Computed values

When La2InGa3Al4 (space group Amm2) is calculated with MACE-MPA-0 (machine-learned potential), the V/N is 21.4 Å³/atom.